First-principles data

Crystal & Symmetry & Theory & Second-order elastic constant C$_{13}$ [GPa] & Second-order elastic constant C$_{33}$ [GPa] & Second-order elastic constant C$_{44}$ [GPa] & Poisson's ratio (Hill) & Polycrystalline longitudinal elastic wave velocity v$_l$ [km s⁻¹] & Shear sound speed (polycrystalline) [km s⁻¹] \\
\hline
VAs2 & I4/mmm & vdW-DF3-opt1 & 100.0 & 77.98 & 56.52 & 0.297 & 4.594 & 2.468 \\